Computed values

Compound  System  Functional  Remark  Energy of the transition state less that on the clean surface, both relative to the gas [eV]
splitting of surface-bound N2H4 into 2 surface-bound NH2 fragments on the (321) face of molybdenum already carrying 3.0 (CH3)3CN per square nanometer  lateral cell area: 1.67 nm²  r²SCAN+rVV10//rev-vdW-DF2  the same calculation in rev-vdW-DF2 missed its lab check on clean surfaces' barriers; the layer has a lower arrangement that the search missed; the layer rearranges into a higher form than its reference, and a lower one may exist; the search may have missed a lower arrangement of the layer; the clean surface's cell may differ in width  0.35
the reaction Rh(C2H4)2(acac)* → Rh(C2H4)(acac)* + C2H4* on Rh(211) precovered with 7.9 O per nm²  1.78 nm² cell, acac: acetylacetonate  optB88-vdW//rev-vdW-DF2  the same calculation in rev-vdW-DF2 missed its lab check on clean surfaces' barriers; the surface itself rearranges; DFT didn't follow the whole path; it binds differently on the clean surface  1.72
reaction Ru(Me-amd)2(CO)2* → Ru(Me-amd)2(CO)* + CO* on Ru(0001) precovered with 12.6 Si per nm²  1.59 nm² cell, Me-amd: N,N'-dimethylacetamidinate  r²SCAN+rVV10//rev-vdW-DF2  the same calculation in rev-vdW-DF2 missed its lab check on clean surfaces' barriers; the layer has a lower arrangement that the search missed; the surface itself rearranges; the layer rearranges into a lower form than its reference; the search may have missed a lower arrangement of the layer; the clean surface was searched harder than the layer; DFT didn't follow the whole path; it binds differently on the clean surface  4.40
reaction IrCp(CO)2* + O* → IrCp(CO)* + CO2* on Ir(111) precovered with 5.0 O per nm²  lateral cell area: 1.61 nm²  RPBE//rev-vdW-DF2  the clean surface's cell may differ in width; the clean surface's value is doubtful; it binds differently on the clean surface  2.42